Computed values

Q: What does r²SCAN on HSE06 geometries give for Si$_{\mathrm{Hf}}$-Sc$_{\mathrm{Hf}}$ in monoclinic hafnium dioxide (charge -2, spin 1/2, about C1 symmetry)?
A: The N↑ − N↓ summed over all Hf atoms is 0.05 electrons, the N↑ − N↓ summed over all O atoms is 0.34 electrons, the N↑ − N↓ summed over all Sc atoms is 0.00 electrons and the N↑ − N↓ summed over all Si atoms is 0.61 electrons.